formula, symmetry, system, theory, remark, result
zirconium disilicide (ZrSi2), Cmcm, "anti-site disordering, degree of long-range order η = 0.49, 1 for perfect order, 0 for a random alloy", LDA on PBEsol geometries, "the lattice partly rebuilt itself on relaxing; a cell changed shape, which a film might not allow; not fully relaxed", density of states at the Fermi level 0.44 states/(eV atom); per-atom energy increase over the pristine crystal 0.354 eV atom⁻¹
Mo3Al, Pm-3n, "substrate-free layer, 1.42 nm thick, parallel to the (100) plane, 11-atomic-layer film, mixed Al–Mo termination at each surface", RPBE on rescaled r2SCAN geometries, -, density of states at the Fermi level 0.601 states/(eV atom)
nickel monoaluminide (NiAl), Pm-3m, "Nb randomly substituted for Al, starting from ferromagnetic order, with defects on 6% of aluminum positions, or 2.8 out of 100 sites in the crystal", LDA on PBEsol geometries, -, density of states at the Fermi level 0.42 states/(eV atom)
structurally amorphous Ta45Al30N25, -, from a melt-quench simulation, LDA on PBEsol geometries, a learned potential made the glass, density of states at the Fermi level 0.44 states/(eV atom)
Au, Fm-3m, "free-standing 0.71 nm thick (111) film, 3 atomic layers, with 6.8 N atoms/nm² adsorbed in an ordered layer on the top face", PBEsol on rescaled r2SCAN geometries, -, density of states at the Fermi energy per conductor atom 0.404 states/(eV atom)
titanium disilicide (TiSi2), Fddd, "Mo randomly substituted for Ti, Ti-site fraction 19%, overall site fraction 6.2/100", r2SCAN on PBEsol geometries, -, density of states at the Fermi level 0.23 states/(eV atom)
amorphous Ta72Si18C10, -, melt-quenched, LDA on PBEsol geometries, a learned potential made the glass, density of states at the Fermi level 0.61 states/(eV atom)
amorphous Ni36Al24N40, -, "melt-quenched, begun with parallel moments", DFT-PBEsol, "some light atoms bonded to each other; its elements have begun to separate, so it may depend on the cell's size; not fully relaxed; a learned potential made the glass", density of states at the Fermi level 0.45 states/(eV atom)